DFT results

NbTi2Si6 (C222), -1.5% uniaxial strain along [010] / GGA-PBE / lattice parameter a: 4.775 angstrom / b-axis length: 8.100 angstrom / cell parameter along the c axis: 6.608 angstrom / density: 4.641 g/cm^3 / mean nearest-neighbor separation: 2.570 angstrom / distance from silicon to the closest atom in its first coordination shell: 2.541 angstrom
ordered Pt2Ge0.5Si0.5 (C2/m, monoclinic), at 1.5 GPa / GGA-PBEsol / lattice parameter a: 7.248 angstrom / b-axis length: 3.922 angstrom / cell parameter along the c axis: 7.270 angstrom / density: 15.49 g/cm^3 / mean nearest-neighbor separation: 2.452 angstrom / distance from silicon to the closest atom in its first coordination shell: 2.438 angstrom
B3As2Sb (P3m1, trigonal) / GGA-PBEsol / lattice parameter a: 3.491 angstrom / cell parameter along the c axis: 8.564 angstrom / density: 5.585 g/cm^3 / mean nearest-neighbor separation: 2.091 angstrom / distance from arsenic to the closest atom in its first coordination shell: 2.049 angstrom / longest center-to-vertex distance in the As coordination polyhedron: 2.123 angstrom
CdHgSeTe (P3m1, trigonal) / GGA-PBEsol / lattice parameter a: 4.461 angstrom / cell parameter along the c axis: 7.300 angstrom / density: 6.856 g/cm^3 / mean nearest-neighbor separation: 2.698 angstrom / distance from mercury to the closest atom in its first coordination shell: 2.664 angstrom / longest center-to-vertex distance in the Hg coordination polyhedron: 2.781 angstrom